Formula & Theory & Remark & Log10 of the desorption rate constant in s⁻¹ (200 °C) & Log10 of the desorption rate constant in s⁻¹ (300 °C) & Log10 of the desorption rate constant in s⁻¹ (400 °C) \\
\hline
adsorbed C$_{2}$H$_{2}$ on the Ru/Si-terminated (110) surface of CsCl-type RuSi & detailed balance with unit sticking on RPBE//rev-vdW-DF2 & the same calculation in rev-vdW-DF2 missed its lab check on binding energies & 6.2 & 8.1 & 9.5 \\